According to r²SCAN+rVV10, C16H13N3S in P-1, triclinic has a shear modulus μ of 5.1 GPa, a Young's modulus of 13.5 GPa, a ν of 0.33, a calculated density of 1.43 g/cm^3, a bulk modulus −V(∂P/∂V) of 11.5 GPa and a universal anisotropic index of 5.2.

According to r²SCAN+U+rVV10, LiAgFeBr5 in C2/c, monoclinic has an E_f of -0.80 eV/atom.

According to r²SCAN+rVV10, Tl3Pu3HfS8 in R-3m has a volume of 27.6 Å³/atom.

At the r²SCAN+rVV10 level, La2MgN in Imma, orthorhombic shows a magnitude of the N quadrupole coupling constant of 0.790 MHz and a highest pure quadrupole resonance frequency of nitrogen of 0.712 MHz.

At the r²SCAN+rVV10 level, C8H18Cd2Cl4N2O6 in P2_1/c, monoclinic shows a per-atom electron population of the occupied C(2p) states of 2.6, a barycentre of the filled part of the C 2p band referenced to the valence band edge Ev of -5.44 eV, a per-atom electron population of the occupied O(2p) states of 4.9, a barycentre of the filled part of the O 2p band referenced to the valence band edge Ev of -3.34 eV, a per-atom electron population of the occupied Cl(3p) states of 5.7 and a barycentre of the filled part of the Cl 3p band referenced to the valence band edge Ev of -1.24 eV.

At the r²SCAN+rVV10 level, Y5Si2Bi2 in Cmce, orthorhombic shows a mean Bader basin volume V_Bader of Y of 17.4 Å³, a mean Bader basin volume V_Bader of Si of 32.5 Å³ and a mean Bader basin volume V_Bader of Bi of 43.9 Å³.

According to r²SCAN+U, LaGd3Cr4O12 in Pm, monoclinic has a nearest-neighbour bond length d(Cr–O) of 1.97 Å, a nearest-neighbour bond length d(Gd–O) of 2.29 Å and a nearest-neighbour bond length d(La–O) of 2.38 Å.

At the r²SCAN level, HfTi2Al5 in I4/mmm, tetragonal shows a DOS at the Fermi level of 0.53 per eV per atom.

At the r²SCAN level, Mg2Au9 in C2/m, monoclinic shows an absorption cross section per unit volume of a small sphere in water from 400 to 700 nm of 27 μm²/μm³ and an absorption cross section per unit volume of a small sphere in water from 700 to 1350 nm of 1.8 μm²/μm³.

At the r²SCAN level, ordered Pd2Ge0.5Si0.5 in Pnma, orthorhombic shows a Drude plasma energy ħΩ_p of 3.60 eV, a Fermi velocity vF (rms) of 6.18 ×10⁵ m/s, a λ × ρ0 of 24.7 ×10⁻¹⁶ Ω m², a minimum unscreened plasma frequency of 3.55 eV, a maximum plasma frequency of 3.68 eV and a product of resistivity and electron mean free path along the most favourable axis of 23.3 ×10⁻¹⁶ Ω m².

According to r²SCAN+rVV10 shifted to the HSE06 gap, Na2LiGdI6 in C2, monoclinic has a lowest photon energy with direct absorption coefficient α_dir ≥ 1 μm⁻¹ of 4.15 eV, a calculated absorption onset energy minus bandgap of 0.17 eV, a lowest photon energy with direct absorption coefficient α_dir ≥ 10 μm⁻¹ of 5.04 eV, a direct-transition absorption coefficient α(589 nm) of 0.00 per μm and an ideal solar cell efficiency η (thickness L = 0.5 μm, direct absorption) of 0.0 %.

At the r²SCAN level, Pb2InAlS5 in Cmc2_1, orthorhombic shows an E_f of -0.87 eV/atom.

At the r²SCAN level, CaMg3Si3O10 in P-1, triclinic shows a mean Bader effective charge QB of Ca of 1.64 e, a mean Bader effective charge QB of Mg of 1.76 e, a mean Bader effective charge QB of Si of 3.31 e and a mean Bader effective charge QB of O of -1.69 e.

At the r²SCAN level, RhBO3 in R-3c, rhombohedral shows a per-atom electron population of the occupied Rh(4d) states of 7.3, a barycentre of the filled part of the Rh 4d band referenced to the valence band edge Ev of -2.35 eV, a per-atom electron population of the occupied B(2p) states of 1.0, a barycentre of the filled part of the B 2p band referenced to the valence band edge Ev of -6.48 eV, a per-atom electron population of the occupied O(2p) states of 4.9 and a barycentre of the filled part of the O 2p band referenced to the valence band edge Ev of -5.12 eV.

At the r²SCAN+rVV10 level, Ag2GaTeSe4 in P1, triclinic shows an interband ε2 at 3 eV of 11 and an interband ε2 at 5 eV of 6.5.

At the r²SCAN level, Y2MgPdO6 in R-3, rhombohedral shows an average electron effective mass of 3.20 m_0.

At the r²SCAN level, Sb-121 Mossbauer data on FePt3Sb8 in P2/m, monoclinic shows an average isomer shift relative to InSb of -0.28 mm/s.

At the r²SCAN level, HfMoAl in Imma shows an electronic density of states N(EF) with SO coupling of 0.70 per eV per atom.

At the r²SCAN level, SrAu2ZnAl in I-4m2, tetragonal shows a volume of 21.4 Å³/atom.

At the r²SCAN level, BaSrPtO3 in C2/m shows an average electron effective mass of 0.43 m_0.

According to r²SCAN+U shifted to the HSE06 gap, MgCdMnF6 in P-31c, trigonal has an ordinary index no at 589 nm (E ⊥ c) of 1.51 and an index of refraction along c at a wavelength of 589 nm of 1.48.

At the r²SCAN level, MnFeAlB2 in Amm2 shows a magnetization M of 0.00 μB/atom.

According to r²SCAN, CoRhGa2 in P4/mmm, tetragonal has an absorption cross section per unit volume of a small sphere in water from 400 to 700 nm of 16 μm²/μm³ and an absorption cross section per unit volume of a small sphere in water from 700 to 1350 nm of 6.2 μm²/μm³.

According to r²SCAN, IrPdZnGa in F-43m, cubic has a partial DOS of Ir 5d states at EF per eV and Ir atom of 0.56, a partial DOS of Pd 4d states at EF per eV and Pd atom of 0.36, a partial DOS of Zn 3d states at EF per eV and Zn atom of 0.010, a partial DOS of Ga 4s states at EF per eV and Ga atom of 0.043 and a partial DOS of Ga 4p states at EF per eV and Ga atom of 0.30.